DFT results

With r²SCAN+rVV10, we obtain for Hg2PtI6 (No. 2) a net spin moment of 0.00 μB/atom.